Computed values

trigonal AlBaGeH [P3m1], uniaxial strain ∥ [0001]: -2.25%
functional: DFT (PBEsol)
lowest ω_opt(Γ) (< 0 if imaginary): 111.5 cm-1

cubic TlSr [Pm-3m], +1.2% (001) biaxial strain
functional: DFT (PBEsol)
lowest ω_opt(Γ) (< 0 if imaginary): 88.64 cm-1

BN [P-6m2], +3% biaxial strain in the (0001) plane, other dimensions held
functional: rev-vdW-DF2
lowest ω_opt(Γ) (< 0 if imaginary): 58.91 cm-1

tetragonal ZnMgTe2 [P-4m2], +2% (001) biaxial strain
functional: DFT (PBEsol)
lowest ω_opt(Γ) (< 0 if imaginary): 56.43 cm-1
average ε_∞: 7.202
direction-averaged n(0): 2.684

trigonal ZnHgMgSe3 [P3m1]
functional: SevenNet-l3i5 (machine-learned potential)
lowest ω_opt(Γ) (< 0 if imaginary): -64.52 cm-1

MgZrN2 [R-3m]
functional: MACE-MPA-0 (machine-learned potential)
lowest ω_opt(Γ) (< 0 if imaginary): 126.9 cm-1

rocksalt AgCl, uniaxial strain ∥ [001]: +3%
functional: r2SCAN meta-GGA
lowest ω_opt(Γ) (< 0 if imaginary): 77.49 cm-1
average ε_∞: 4.489
lab value: unstrained AgCl (Fm-3m): electronic permittivity = 3.97 (low temperature)

PbCdH4 [P4/mmm]
functional: DFT (PBE)
lowest ω_opt(Γ) (< 0 if imaginary): -495.5 cm-1

zincblende SiGe, +0.8% (110) biaxial strain
functional: DFT (PBEsol)
lowest ω_opt(Γ) (< 0 if imaginary): 398.8 cm-1

tetragonal CdMgTe2 [P-4m2]
functional: DFT (PBE)
lowest ω_opt(Γ) (< 0 if imaginary): 44.28 cm-1

BC8 Si, +1% (001) biaxial strain
functional: PET-OMAD-S (machine-learned potential)
lowest ω_opt(Γ) (< 0 if imaginary): 102.2 cm-1

monoclinic Zr3HfN4 [C2/m]
functional: PET-OMat-S (machine-learned potential)
lowest ω_opt(Γ) (< 0 if imaginary): 95.95 cm-1